Calculated properties

rhombohedral Ca$_{2}$Rh$_{3}$As (space group R-3m, No. 166) was studied in PET-OMAD-S (machine-learned potential), where its volume equals 17 Å³/atom. rhombohedral LaPd$_{2}$Sn (space group R-3m, No. 166) was studied in hybrid DFT (HSE06), where its volume equals 22 Å³/atom.